First-principles data

1. bond cleavage in gaseous WHF3⁻ yielding WHF2⁻ and a neutral F atom: ωB97M-V//ωB97X-D3(BJ) (remark: not checked against measurements; a ground state's spin is unsure) dissociation energy at 0 K 5.89 eV
2. the gas-phase dissociation CrO2H(OiPr)⁺ (rearranged) → Cr(O)H(OiPr) + O⁺: ωB97M-V//ωB97X-D3(BJ) (remark: not checked against measurements; the double hybrid and the other functionals disagree) dissociation energy at 0 K 10.81 eV